Computed values

gas-phase dissociative ionization e⁻ + GeMe(OMe) → GeMe + OCH3⁺ (rearranged) + 2 e⁻ by B2GP-PLYP-D3(BJ)//ωB97X-D3(BJ) (remark: not checked against measurements) -> 0 K thermochemical threshold energy 11.09 eV
the gas-phase dissociative electron attachment e⁻ + SnCl4(NCMe) → SnCl3(NCMe)⁻ (as loosely held pieces) + Cl, NCMe: acetonitrile by PBE0-D3(BJ)//ωB97X-D3(BJ) (remark: not checked against measurements) -> 0 K thermochemical threshold energy -0.79 eV
the gas-phase ion-pair formation e⁻ + MoOBr2 → MoBr2⁺ + O⁻ + e⁻ by r2SCAN-D4//ωB97X-D3(BJ) (remark: not checked against measurements) -> 0 K thermochemical threshold energy 13.57 eV
the gas-phase ion-pair formation e⁻ + Nb(NtBu)(OH)2 → Nb(OH)2⁻ + NtBu⁺ (rearranged) + e⁻ by r2SCAN-D4//ωB97X-D3(BJ) (remark: not checked against measurements) -> 0 K thermochemical threshold energy 10.77 eV
gas-phase dissociative electron attachment e⁻ + AlMe(iBu) → Al(iBu) + CH3⁻ by PBE0-D3(BJ)//ωB97X-D3(BJ) (remark: not checked against measurements) -> 0 K thermochemical threshold energy 2.12 eV
the gas-phase dissociative ionization e⁻ + PtBr → Pt⁺ + Br + 2 e⁻ by PBE0-D3(BJ)//ωB97X-D3(BJ) (remark: not checked against measurements; includes a large, rough spin-orbit shift) -> 0 K thermochemical threshold energy 11.92 eV
H-loss channel forming CFBrI⁻ in DEA to gaseous CHFBrI by B2GP-PLYP-D3(BJ)//ωB97X-D3(BJ) (remark: not checked against measurements) -> 0 K thermochemical threshold energy 1.62 eV
F-loss channel forming InBr₂⁻ in DEA to gaseous InFBr₂ by B2GP-PLYP-D3(BJ)//ωB97X-D3(BJ) (remark: not checked against measurements) -> 0 K thermochemical threshold energy 1.06 eV
the gas-phase ion-pair formation e⁻ + HfCp2(OH) → HfCp2⁺ + OH⁻ + e⁻ by r2SCAN-D4//ωB97X-D3(BJ) (remark: not checked against measurements) -> 0 K thermochemical threshold energy 9.21 eV
Br⁻ formation from gaseous AlF₂Br by electron-induced ion-pair dissociation, leaving AlF₂⁺ by CCSD(T)//ωB97X-D3(BJ) (remark: not checked against measurements) -> 0 K thermochemical threshold energy 9.65 eV
Cl-loss channel forming BHF⁻ in DEA to gaseous BHFCl by B2GP-PLYP-D3(BJ)//ωB97X-D3(BJ) (remark: not checked against measurements) -> 0 K thermochemical threshold energy 5.06 eV
gas-phase dissociative ionization e⁻ + Rh(acac)(C2H4)2 → Rh(C2H4)2⁺ + acac + 2 e⁻, acac: acetylacetonato by ωB97M-V//ωB97X-D3(BJ) (remark: not checked against measurements; a ground state's spin is unsure) -> 0 K thermochemical threshold energy 10.58 eV
gas-phase dissociative ionization e⁻ + Al(OMe)2 → Al(OMe)⁺ + OCH3 + 2 e⁻ by CCSD(T)//ωB97X-D3(BJ) (remark: not checked against measurements) -> 0 K thermochemical threshold energy 11.48 eV
gas-phase dissociative ionization e⁻ + Mo(iPrCp)2H → Mo(iPrCp)H + iPrCp⁺ (rearranged) + 2 e⁻ by B2GP-PLYP-D3(BJ)//ωB97X-D3(BJ) (remark: not checked against measurements; a ground state's spin is unsure) -> 0 K thermochemical threshold energy 12.30 eV
the gas-phase ion-pair formation e⁻ + Ga(iPr)3 → Ga(iPr)2⁺ + iPr⁻ + e⁻ by ωB97M-V//ωB97X-D3(BJ) (remark: not checked against measurements) -> 0 K thermochemical threshold energy 8.71 eV
O⁻ formation from gaseous SiOCl₂ by electron-induced ion-pair dissociation, leaving SiCl₂⁺ by ωB97M-V//ωB97X-D3(BJ) (remark: not checked against measurements) -> 0 K thermochemical threshold energy 13.50 eV
gas-phase dissociative ionization e⁻ + GaMeCl → GaCl + CH3⁺ + 2 e⁻ by PBE0-D3(BJ)//ωB97X-D3(BJ) (remark: not checked against measurements) -> 0 K thermochemical threshold energy 10.89 eV
Cl⁻ formation from gaseous IrCl(PF₃) by electron-induced ion-pair dissociation, leaving Ir(PF₃)⁺ by ωB97M-V//ωB97X-D3(BJ) (remark: not checked against measurements) -> 0 K thermochemical threshold energy 8.05 eV
I-atom loss on electron ionization of gaseous NI₂ (products: NI⁺ + I + 2 e⁻) by ωB97M-V//ωB97X-D3(BJ) (remark: not checked against measurements; spin-contaminated) -> 0 K thermochemical threshold energy 11.00 eV
InCl₃⁻/InCl₃(thf) DEA channel (gas phase, intact THF as the neutral fragment), thf: tetrahydrofuran by B2GP-PLYP-D3(BJ)//ωB97X-D3(BJ) (remark: not checked against measurements) -> 0 K thermochemical threshold energy -1.18 eV
gas-phase dissociative electron attachment e⁻ + MoCl2(OMe) → MoCl(OMe) + Cl⁻ by ωB97M-V//ωB97X-D3(BJ) (remark: not checked against measurements) -> 0 K thermochemical threshold energy 0.64 eV
the gas-phase dissociative ionization e⁻ + GeCl3I → GeCl2I + Cl⁺ + 2 e⁻ by B2GP-PLYP-D3(BJ)//ωB97X-D3(BJ) (remark: not checked against measurements) -> 0 K thermochemical threshold energy 16.53 eV
gas-phase dissociative ionization e⁻ + InMe2(OH2) → InMe(OH2)⁺ + CH3 + 2 e⁻ by CCSD(T)//ωB97X-D3(BJ) (remark: not checked against measurements) -> 0 K thermochemical threshold energy 7.93 eV
ionizing electron collision that splits a free ZrO molecule to give O + Zr⁺ + 2e by r2SCAN-D4//ωB97X-D3(BJ) (remark: not checked against measurements; a ground state's spin is unsure; an atom's spin-orbit lowering may be too small) -> 0 K thermochemical threshold energy 14.31 eV